- gaseous Se(NH2)2⁻, doublet, anion of: diamidoselenium: ωB97X-D3(BJ) (remark: the ion is at best metastable) Se-N distance (center to ligand) 2.085 Å, N-Se-N angle 150 degrees